Computed values

Crystal	Space group	System	Theory	Average electron speed at the Fermi level [10⁵ m/s]
L12 Ni3Sn	Pm-3m	+1% biaxial strain in the (001) plane, other dimensions held	optB88-vdW	1.365